Computed values

## beta-HfMo2O8 (C2/c), (110) surface
DFT-r2SCAN results
surface energy per unit area: 0.6 J/m^2